OFR2 run on Cu₂LaLuNi₂ (space group P3̄m1), with the lattice vectors of LaScCu₂Ni₂ finished: density of states within about 0.2 eV of the Fermi level = 0.603 states/eV per atom
DFT (PBEsol) run on ScTe (space group P6₃/mmc), (0001) biaxial strain, ε∥ = +2%, ε⊥ = 0 finished: density of states within about 0.2 eV of the Fermi level = 0.584 states/eV per atom, energy relative to the unstrained cell = 8.467 meV/atom, mean in-plane stress, positive in tension = 2.727 GPa
DFT-LDA run on ClSV (space group C2/m), -2.4% strain applied along the [010] axis (remark: doubtful: the average over energy may be far from the value at the Fermi level itself, and can even change the other way) finished: density of states within about 0.2 eV of the Fermi level = 0.687 states/eV per atom
HSE12 run on Rh5Al3 (space group Cmmm), +2% biaxial strain in the (010) plane, other dimensions held finished: density of states within about 0.2 eV of the Fermi level = 0.297 states/eV per atom, energy relative to the unstrained cell = 16.89 meV/atom, mean in-plane stress, positive in tension = 9.597 GPa